According to rev-vdW-DF2, a neutral native Ge interstitial (Ge_{i}) in Ge2InSbSe5 in No. 156 (36-atom supercell) (remark: doubtful) has a net spin moment of the cell of 0.361 μB and a largest spin moment on one atom of 0.044 μB. At the r²SCAN+D4 level, a neutral K monovacancy (V_{K}) in antifluorite K2O in No. 225 (48-atom supercell) shows a net spin moment of the cell of 1 μB and a largest spin moment on one atom of 0.099 μB.